[DFT-HSE06] K4W2OCl10 [I4/mmm], neutral K vacancy (10-fold site), 34-atom cell: DOS near EF (about ±0.4 eV) = 0.346 states/eV per atom
[SOGGA] Al2Zn3Ag2 [C2/m], neutral boron interstitial (B(i)), 28 atoms/cell: DOS near EF (about ±0.4 eV) = 0.316 states/eV per atom
[DFT-PBEsol] Cu4CrSe4 [I-42m], neutral Cu-on-Se antisite, 36-atom cell: DOS near EF (about ±0.4 eV) = 0.448 states/eV per atom, spin polarization near the Fermi level = 88.29 %, net spin magnetic moment per cell = 9 μ_B, highest spin magnetic moment among all atomic sites = 2.788 μ_B
[DFT-HSE06] Ir2Ta2La [I4/mmm], cobalt incorporated on the iridium sublattice (Co(Ir)), 1-in-10 replacement: DOS near EF (about ±0.4 eV) = 0.500 states/eV per atom